First-principles data

At the r2SCAN level, the (010) surface of BaTbAgTe3 (space group Cmcm) shows a surface energy of 0.46 J/m².
According to r2SCAN, HoCuIn(0001) (space group P-62m, hexagonal) has a surface energy of 1.38 J/m².
According to r2SCAN, the (201) surface of NbPd6Ag (space group Cmmm) has a surface energy of 1.69 J/m².
According to PBEsol, Ca2In(010) (space group Pnma, orthorhombic) has a surface energy of 0.71 J/m².
At the r2SCAN+rVV10 level, a (041)-oriented surface of BaBiO2(NO3) (space group Cm, monoclinic) shows a surface energy of 0.52 J/m².
At the r2SCAN level, the (211) surface of Ta4W5 (space group I4/mmm) shows a surface energy of 3.42 J/m².
At the r2SCAN level, BiCuS(001) (space group Pnma, orthorhombic) shows a surface energy of 0.32 J/m².
At the r2SCAN+rVV10 level, Cs2NaSbCl6 double perovskite(100) (space group Fm-3m, cubic) shows a surface energy of 0.24 J/m².
According to r2SCAN, the (331) surface of W31In (space group Fm-3m) has a surface energy of 3.58 J/m².
At the r2SCAN level, SrCdAl3(110) (space group I4mm, tetragonal) shows a surface energy of 0.96 J/m².
According to r2SCAN, LiCu7Ga8O16(010) (space group P1, triclinic) (remark: may be polar) has a surface energy of 1.02 J/m².
At the r2SCAN level, Cu3Au-type Pt3Zn(211) shows a surface energy of 1.80 J/m².